| crystal | system | functional | remark | result |
|---|---|---|---|---|
| SiO₂ (amorphous, densified) | one HF molecule, solute at rest in its lowest-energy site in one amorphous cell, centred 2.53 Å from the nearest atom of the solute-free host, minimum solute–host separation r(H–O) = 1.63 Å | r²SCAN+rVV10 | the glass is a bond-switching model | harmonic vibrational frequency of the guest's highest mode with the glass atoms frozen 3380 cm⁻¹; ω_harm of the guest (2nd highest mode, fixed host) 930 cm⁻¹; 3rd highest harmonic frequency from the guest-only partial Hessian 660 cm⁻¹; rigid-host harmonic frequency ω of guest mode 4 (in descending order of frequency) 220 cm⁻¹; rigid-host harmonic frequency ω of guest mode 5 (in descending order of frequency) 160 cm⁻¹; rigid-host harmonic frequency ω of guest mode 6 (in descending order of frequency) 140 cm⁻¹ |
| the reaction Co(tmeda)Cl2* → Co(CH3N(CH2)CH2CH2N(CH3)CH3)Cl2* + H* on Si-terminated CoSi2(111) | tmeda: tetramethylethylenediamine | optB88-vdW//rev-vdW-DF2 | this method puts whole depositions too far uphill | ΔEr (each adsorbed species calculated separately) -0.14 eV |